Calculated properties

Compound, Space group, System, Method, Remark, Result
InSb-IV, Cmcm, "Mo substituting for In (site 1 of 2), 1 in 12", vdW-DF2, -, density of states within about 0.4 eV of the Fermi level 0.444 states/eV per atom; spin polarisation near the Fermi level 1.34 %; net spin moment of the cell 1.957 μB; largest spin moment on one atom 1.660 μB
SrPd12, Immm, "Cu substituting for Pd (site 2 of 3), 1 in 24", PBEsol, doubtful: it relaxed to a cell whose proportions differ from the given one's by over 8%, substitution energy -0.1 eV
LuScS2Br2, -, "Se substituting for Br (next to 2 Lu) in a sheet, 1 in 12", HSE06, -, lattice constant a 3.867 Å; lattice constant b 5.184 Å; height between the outermost atoms 6.044 Å; mean distance from the doped site to its 2 nearest neighbours 2.818 Å; change in area per atom 0.126 %
Ti2VGe2, P4/mbm, "(100) surface plane, 13.1-Å-thick slab", r2SCAN, -, density of states within about 0.2 eV of the Fermi level 0.607 states/eV per atom; spin polarisation near the Fermi level -35.56 %; largest spin moment on one atom 2.169 μB
Ba2CuN2, I4/mmm, -, SevenNet-l3i5 (machine-learned potential), -, volume 22 Å³ per atom
GaAl2As3, Pmn21, "(100) surface plane, 4.0-Å-thick slab", HISS, -, computed band gap 2.8 eV
ordered InAs0.25Sb0.75, Pmm2, "neutral H in an interstitial position, 32-atom simulation cell, with respect to the elemental phases", SevenNet-0 (machine-learned potential), -, defect formation energy 0.6 eV
ordered AgIn0.5Ga0.5Te2, I-42m, "(100) surface plane, 12.5-Å-thick slab", PBEsol, -, surface energy 0.5 J/m²